Computed values

sodium aluminum hafnium oxide NaAlHf2O6 (R3, #146) by MACE-MPA-0+D3(BJ) (machine-learned potential) => bulk modulus 156 GPa